HSE06 predicts that a (010) slab of ZnRu2La6 (#12) (film thickness 10.5 Å) has a density of states within about 0.2 eV of the Fermi level of 0.765 states/eV per atom.

PET-OMat-S (machine-learned potential) gives CuNi2AlTe4 (I-4) a volume of 25.5 Å³/atom.

LDA gives a (100) slab of ZnCaSrP2 (#36) (film thickness 8.2 Å) an ionization energy of 3.93 eV.

MACE-MPA-0 (machine-learned potential) predicts that the (11-20) surface of FeCoPtNi (R3m) (5.2 Å film) has a surface energy of 2.09 J/m2.